We ran PET-OMat-S (machine-learned potential) on Ag<sub>2</sub>CuSn [P3m1] and found that its lowest optical-branch frequency at the BZ center (negative for an imaginary mode) is 44.79 cm^-1. When a sheet of C is calculated with MACE-MPA-0 (machine-learned potential), the lowest optical-branch frequency at the BZ center (negative for an imaginary mode) is 710.0 cm^-1.